Simulation summary

When Sn substituting for Si in plane 4 (site 1, 4 Si neighbors) at the a-Ni0.50Si0.50/Si interface, sample 2 is calculated with HSE06+SOC, the segregation energy from the bulk is 0.265 eV and the shift of the electron barrier is -0.0616 eV.